Computed values

ωB97M-V//ωB97X-D3(BJ) run on the gas-phase ion-pair formation e⁻ + WO2H2 → WO2H⁺ + H⁻ + e⁻ (remark: not checked against measurements) finished: thermochemical threshold at 0 K = 11.76 eV
HSE06 on r2SCAN geometries run on amorphous InGaZnO4 (cooled at 3 K/ps), O atom (neighbours Ga at 1.87 Å (which has 4 O), Ga at 1.98 Å (5 O), In at 2.16 Å (5 O); 2.53 Å from the defect) at interstitial H (charge 0; as H on metal; nearest metals In at 2.0 Å, Ga at 2.1 Å, Ga at 2.7 Å, Ga at 2.7 Å and In at 2.8 Å) (remark: a learned potential made the glass; the structure isn't a minimum in HSE06; this form is never the stable one in HSE06) finished: site-projected s spin magnetisation (PAW sphere) = 0.002 electrons, l = 1 projected spin population in the atom's PAW augmentation sphere = 0.077 electrons
ωB97M-V/SMD//B3LYP-D4 run on the aqueous cleavage of the As-O bond of As(OH)2-OAs(OH)2 (a cluster model of the native oxide of a III-V compound of As) by H2O2 (keeping its O-O bond), 3 further explicit waters, etchant at 1 mol/L, direct path with no adduct (remark: this method missed its lab check; the change with temperature is unreliable; a lower path may exist) finished: Gibbs free energy barrier at 80 °C (largest rise from the reactants or any preceding minimum) = 98.8 kJ/mol, lg(k/s⁻¹) per bond from Eyring theory at 80 °C and c(etchant) = 1 mol/L = -1.7
r2SCAN+rVV10 run on alpha-cristobalite SiO2 (101) surface carrying 4.9 × 10¹⁴ single silanols/cm², band of the Si-O stretch of O bonded to Hf and Si (mixed with the Hf-O stretch of O bonded to Hf and Si; one mode per cell) at the reacting site before the step Hf-O-H* + ZrCl4 → Hf-O-ZrCl3* + HCl (earlier: HfCl4 binds at O-H and loses Cl as HCl, then H2O replaces the grafted group's Cl with OH, releasing HCl (three times)), simulation cell of 1.6 nm² (remark: not checked against measurements) finished: IR intensity per cell with the field normal to the surface = 440 km/mol
LAK run on 1T-hafnium ditelluride, crystal structure from r2SCAN (remark: without dispersion, so weakly bound layers or chains may lie too far apart; its Fermi surface is small, so slight doping could change this greatly; it has a gap, or nearly one, in some functional, so may be no metal; the lattice has imaginary phonons at 295 K in one or more functionals) finished: ρ₀λ product along a (constant mean free path approximation) = 390 ×10⁻¹⁶ Ω m², ρ₀λ product along c (constant mean free path approximation) = 2070 ×10⁻¹⁶ Ω m², ρλ product (constant mean free path, from the direction-averaged conductivity) = 534 ×10⁻¹⁶ Ω m²
r2SCAN+rVV10 run on Cu_Pd substitutional impurity in unsupported 2D penta-PdSe2 (remark: such values missed their lab check) finished: (1+/0) CTL above the VBM = 0.12 eV, (1+/0) CTL below the CBM = 1.49 eV, (+1/0) charge transition level relative to the vacuum level = -5.49 eV, (0/1-) CTL above the VBM = 1.68 eV, (0/1-) CTL below the CBM = -0.07 eV, (0/-1) charge transition level relative to the vacuum level = -3.93 eV
r2SCAN+rVV10//rev-vdW-DF2 run on overlayer of N(CH3)2 on Al-terminated Al3Ta(110), A = 1.4 nm² (remark: not checked against measurements; a forced packing, past saturation) finished: average formation energy per adsorbate at a coverage of 6.5 nm⁻², relative to gas-phase CH4, NH3 and H2 = 1.85 eV
PBEsol run on Σ59(553)[1-10] symmetrical tilt boundary in an fcc Al bicrystal (remark: the same calculation in r2SCAN missed its lab check) finished: interfacial energy of the grain boundary = 0.516 J/m^2
r2SCAN+rVV10 run on clean W(110), Mo(CO)6 adsorbed on a full inhibitor layer of butylamine (bound by BuNH2 → C4H10N* + ½ H2; 6.1 per nm²), supercell area of 1.48 nm² finished: shortest oxygen–hydrogen distance, from the molecule to an inhibitor = 2.62 angstrom, Mo height of the precursor above the pristine layer's top heavy atom = 4.0 angstrom, net charge of the adsorbed molecule by Bader charge analysis = -0.08 e
PBE0-D3(BJ) on r2SCAN+rVV10 geometries run on amorphous carbon-doped silicon oxide (SiCOH) with a methyl/Si molar ratio of two thirds (represented by Si27C18O45H54), one triplet O2 molecule, in the limiting constriction of one cell, whose centre lies 1.9 Å from the nearest atom of the undistorted network, shortest contact 2.31 Å for O···H (remark: not checked against measurements; the glass is a bond-switching model; the search can miss sites where the gas takes an electron or reacts; the gas only turns or shifts at the saddle; the top is approximate, as no saddle converged) finished: activation energy of permeability (peak of the lowest-barrier path across the glass, gas-phase reference) = 0.17 eV, diffusion barrier (highest point on the lowest-barrier path through the glass, relative to the lowest-energy site) = 0.34 eV
PBE0-D3(BJ) run on gaseous Bi(nPr)Cl2 finished: d(Bi-C), centre to ligand = 2.249 angstrom, d(Bi-Cl), centre to ligand = 2.444 angstrom, q(Bi) of the central atom, IAO = 0.99 e, Bader charge of the central Bi atom = 1.33 e
PBEsol on r2SCAN geometries run on intermetallic RuTi (space group Pm-3m), solute Mo atoms, chemical-potential range limited by precipitation of the pure elements or by vacancies forming spontaneously, without other compounds as competing phases (remark: the same calculation in r2SCAN missed its lab check) finished: Ru-rich equilibrium activation enthalpy of diffusion via V_Ti, with its most stable site as the zero of energy = 5.22 eV, activation energy for Ti-vacancy-mediated diffusion at equilibrium under Ti-rich conditions, referenced to the most stable site = 9.31 eV
HSE06 on r2SCAN+rVV10 geometries run on halite-type Ga0.75Sc0.25N with lutetium replacing 12.5% of the host cations, σ = 0, single SQS configuration, Ga30Sc12Lu6N48 (remark: the same calculation in r2SCAN+rVV10 missed its lab check) finished: ΔE vs. wurtzite (B4) = 398.1 meV per formula unit
LAK on r2SCAN geometries run on amorphous InGaZnO_x (In/Ga/Zn molar ratio 2/1/2), H atom (of a hydroxyl; nearest O at 0.993 and 1.82 Å; its O has In at 2.21 Å (which has 6 O), In at 2.32 Å (6 O), In at 2.34 Å (5 O)) at interstitial H (charge +1; as a hydroxyl; nearest metals In at 2.5 Å, Ga at 2.7 Å, In at 2.7 Å, In at 2.9 Å and Ga at 2.9 Å) (remark: such values missed their lab check, which had only other elements; a learned potential made the glass) finished: ²H quadrupolar coupling constant (C_Q) = 0.215 MHz, quadrupolar asymmetry parameter ηQ = 0.05
r2SCAN+rVV10 run on free-standing Hf0.5Zr0.5O2 slab (parent phase: tetragonal P42/nmc, orientation: (001), cation layers: 6), indexed using lattice parameters 3.6, 3.6 and 5.2 Å, alternating planes of hafnium and zirconium, uptake of 1 HCl per 26 Å² cell on each face (remark: not checked against measurements; the film left that phase as it relaxed, and what it became depends on the search) finished: average Bader charge per cation in cation layer 1 from each surface, both sides averaged = 2.61 e, average Bader charge per cation in cation layer 2 from each surface, both sides averaged = 2.66 e, average Bader charge per cation in cation layer 3 from each surface, both sides averaged = 2.66 e
r2SCAN-D4//ωB97X-D3(BJ) run on reaction AsFCl(g) + e⁻ → AsF⁺(g) + Cl⁻(g) + e⁻ (remark: not checked against measurements) finished: thermochemical threshold at 0 K = 9.30 eV
PBE0-D3(BJ)//ωB97X-D3(BJ) run on gaseous Ru(acac), name: (acetylacetonato)ruthenium (remark: a ground state's spin is unsure) finished: ΔE_elec (quartet − doublet) = 0.11 eV
rev-vdW-DF2 run on the reaction NH3* + F* → NH2* + HF* on Si-terminated hexagonal MoSi2(10-11) (remark: not checked against measurements) finished: ΔrE for separately adsorbed species = 0.70 eV
r2SCAN ΔSCF on r2SCAN+rVV10 geometries run on Ru(0001)-(2×2) with 0.25 ML of O in hcp sites, Si atom (bonded to 2 N and 2 C) of intact adsorbed SiMe2(NMe2)2, adsorption density 0.99 nm⁻² (remark: not checked against measurements; the hole is probably overscreened in this small cell) finished: core-level Si 2p3/2 binding-energy shift (relative to Si bonded to 2 N and 2 C in gaseous SiMe2(NMe2)2, after adding the adsorbate-free surface's work function) = 0.33 eV, final-state (screening) part of the Si 2p3/2 shift (relative to Si bonded to 2 N and 2 C in gaseous SiMe2(NMe2)2, after adding the adsorbate-free surface's work function) = -1.54 eV
r2SCAN run on added Sn atom in a-Al2O3, net charge +1, mean of per-cell minimum-energy sites (remark: this method missed its lab check; a learned potential made the glass) finished: dNN of Sn = 2.24 angstrom
r2SCAN+rVV10 run on amorphous Si3N4 surface with 4.3 NH2 nm⁻² and 4.3 NH nm⁻², reaction Ru(tmm)(CO)3 → Ru(tmm)(CO)2* + CO (Ru(tmm)(CO)3 = tricarbonyl(trimethylenemethane)ruthenium) at a full inhibitor layer of butanoic acid (bound by nPrCOOH + NH2* → C4H7O2* + NH3; 4.3 per nm²), less one molecule per cell,, supercell area of 1.16 nm² (remark: not checked against measurements; its edge-sharing tetrahedra may be unusually reactive; one patch of a glass that a learned potential made; the slab has a lower form) finished: ΔETS (vs. separated reactants) = 1.58 eV, activation barrier from the adsorbed state = 2.18 eV, shift of the transition-state energy by the inhibitor, inhibited less uninhibited surface, each at its best site = 0.66 eV, energy of the adsorbed products relative to the separated reactants = 0.89 eV, net reaction energy with reactants and products at infinite separation = 0.98 eV
PBEsol (partly with r2SCAN force constants) + T-matrix and Boltzmann transport run on m-hafnium oxide, point defect Sc_{Hf}, -1 charge state, 1 × 10²⁰ defects per cm³, excluding phonon scattering by free carriers (remark: the same calculation in r2SCAN missed its lab check on dopants that give free carriers; the defect's scattering is probably a little low; the host's anharmonic force constants fit less well than usual) finished: mean phonon scattering rate at 1.5 THz due solely to defect-induced IFC changes = 0.34 ns⁻¹, mean phonon scattering rate at 2 THz due solely to defect-induced IFC changes = 1.3 ns⁻¹, mean phonon scattering rate at 3 THz due solely to defect-induced IFC changes = 11 ns⁻¹, mean phonon scattering rate at 4 THz due solely to defect-induced IFC changes = 21 ns⁻¹, mean phonon scattering rate at 6 THz due solely to defect-induced IFC changes = 31 ns⁻¹, mean phonon scattering rate at 8 THz due solely to defect-induced IFC changes = 18 ns⁻¹
DLPNO-CCSD(T)/CBS//B3LYP-D4 plus ωB97M-V/SMD solvation run on Si–Si cleavage in SiH3-SiH3 (Si cluster model, etching species: NH3, solvent: water), with 3 extra water molecules treated explicitly, 1 mol L⁻¹ etchant, direct pathway involving no adduct (remark: this method missed its lab check) finished: complexation free energy at 25 °C (reactant complex minus separated reactants) = 30.6 kJ/mol, relative free energy of the post-cleavage intermediate carrying a new group on its center (25 °C, sum of isolated reactants set to zero) = 140.1 kJ/mol, TS2 free energy vs. free reactants (2 H transfers, 25 °C) = 155.9 kJ/mol, ΔGPC relative to isolated reactants (T = 25 °C) = -35.6 kJ/mol
ωB97X-D3(BJ) run on Zn(C2H5)2 + SiH4 → Zn(C2H5)(SiH3) + C2H6 silylation transition state in the gas phase, singlet-state reaction finished: imag. freq. (abs. value) = 1449 cm^-1, d(Zn–H) of the additional bond between the reactants = 1.61 angstrom, MBO of the extra Zn–H bond between the two reactants = 0.31, Hirshfeld charge of the first reactant fragment = 0.10 e
optB88-vdW//rev-vdW-DF2 run on the reaction CCCCC* → CCC* + C2* on Al/Sc-terminated Al3Sc(111) (remark: the same calculation in rev-vdW-DF2 missed its lab check; the surface itself rearranges) finished: ETS − EIS, with the adsorbed reactant as initial state = 1.14 eV
r2SCAN run on aluminum at the (001) twist boundary (Σ5) of fcc copper, substitutional (Cu replaced), solute loading 1.56 atoms per nm² finished: shortest aluminum-copper distance = 2.62 angstrom, q_Bader(Al solute) = 1.48 e, solute-induced expansion normal to the boundary (relative to the clean boundary) = 0.04 angstrom
optB88-vdW//rev-vdW-DF2 run on the reaction cyclo[C(CH2CH3)(SiH)CHCHCHCH]* → cyclo[C(CH2CH3)(Si)CHCHCHCH]* + H* on Ni/Si-terminated NiSi(111) (remark: the same calculation in rev-vdW-DF2 missed its lab check; the surface itself rearranges) finished: ETS − EIS, with the adsorbed reactant as initial state = 0.64 eV
binary-encounter-Bethe (BEB) theory on Hartree-Fock orbitals with an ωB97M-V threshold run on gaseous 4-CF3C6H4NH2, name: 4-(trifluoromethyl)aniline finished: maximum total electron-impact ionization cross section = 17.6 Å²
rev-vdW-DF2 run on CH3CH(CH3)OH adsorbed on Ni(111) (remark: this method missed its lab check) finished: surface binding energy of the adsorbate, Eb (negative if bound) = -0.72 eV, formation energy E_f with respect to gaseous CH4, H2O and H2 = 1.41 eV
scalar-relativistic Hartree-Fock run on Mo + Ir system (two neutral atoms in free space), lowest electronic state found, head-on collision, vs. center-of-mass energy (remark: not checked against measurements; lacks spin-orbit coupling, which matters here) finished: distance of closest approach at 3 eV = 1.995 angstrom, distance of closest approach at 10 eV = 1.654 angstrom, distance of closest approach at 30 eV = 1.421 angstrom, distance of closest approach at 100 eV = 1.177 angstrom
transition-state theory on HSE06-D3(BJ)//r2SCAN+rVV10 run on bare GaAs(001)-β2(2×4), reaction H2O(g) → OH* + H* (dissociative adsorption) at the two atoms of one dimer (bare As and bare As), top dimer, 2.55 nm² surface cell (remark: r2SCAN+rVV10 missed its lab check on barriers) finished: log10 of the rate in s⁻¹ per unoccupied site for gas-phase reactant at 1 Torr crossing the barrier at 400 °C = -13.4, log10 of the rate in s⁻¹ per unoccupied site for gas-phase reactant at 1 Torr crossing the barrier at 550 °C = -10.3, log10 of the rate in s⁻¹ per unoccupied site for gas-phase reactant at 1 Torr crossing the barrier at 700 °C = -8.2, log10 of the rate coefficient in s⁻¹ for crossing the barrier out of the adsorbed state at 400 °C = -8.8, log10 of the rate coefficient in s⁻¹ for crossing the barrier out of the adsorbed state at 550 °C = -4.7, log10 of the rate coefficient in s⁻¹ for crossing the barrier out of the adsorbed state at 700 °C = -1.9
B2GP-PLYP-D3(BJ)//ωB97X-D3(BJ) run on gas-phase dissociation Fe(CO)3(NCMe) → Fe(CO)3 + MeCN, NCMe: acetonitrile (remark: not checked against measurements; spin-contaminated) finished: D_0 = 0.89 eV